First-principles data

crystal  symmetry  case  theory  remark  ⁶⁹Ga quadrupole coupling constant [MHz]  net spin within the atom's Voronoi cell [electrons]
wurtzite GaN  P63mc  Mn on Ga's site, charge +1, spin 3/2, about Cs symmetry, nucleus: Ga with 4 N at 1.93 to 1.95 Å, 3.23 Å from the atom with the most spin, mean of 2 alike  r²SCAN on HSE06 geometries  -  7.15  0.015
β-gallium oxide  -  Ta_Ga defect, charge +1, spin 1/2, on the Ga site with 6 O at a mean 2.00 Å, about Cs symmetry, nucleus: Ga with 4 O at 1.82 to 1.89 Å, 3.49 Å from the atom with the most spin, mean of 2 alike  r²SCAN on HSE06 geometries  sensitive to the k-mesh  18.9  0.000